We ran HSE06 on Cd₁₁GdO₇NS₄ in P1 and found that its calculated band gap is 1.07 eV.

We ran HSE06 on GaIn₂LiAs₂Te₂ in P4̄m2 and found that its calculated least direct gap is 1.21 eV and its calculated band gap with spin-orbit coupling is 1.02 eV.

When InTi₃₆MgSi₁₆N₁₈ in Pm is calculated with r²SCAN, the volume is 12.4 Å³/atom.

We ran r²SCAN, without spin-orbit coupling, over all directions on MgHf7O6N6 in Pa-3 and found that its mean electron effective mass is 0.60 m_e.

We ran r²SCAN on the (001) surface of NaAlP2 in P212121 and found that its ionization energy is 3.11 eV.

When Nb12Sb7Te21 in R3m is calculated with r²SCAN, the bulk modulus is 97 GPa.

When the (100) surface of GaB3As4 in I-42m is calculated with r²SCAN+rVV10, the surface energy is 1.31 J/m2.

We ran r²SCAN+rVV10 on NiGaS2Cl in R3m and found that its exfoliation energy is 21.1 meV/Å².